## hexagonal WC(10$\bar{1}$0)/cubic In$_{2}$O$_{3}$(110) junction, lattice match 2
r2SCAN+rVV10 results
remark: this method failed a lab check: work of separation
work per unit area to separate the interface into two free surfaces: 1.83 J/m^2

## HfO$_{2}$(001) [Pbca]/trirutile-type Bi$_{2}$MgO$_{6}$(100) junction
r2SCAN+rVV10 results
work per unit area to separate the interface into two free surfaces: 2.01 J/m^2
shortest interatomic distance across the interface: 2.01 Å
interface dipole potential: 0.150 eV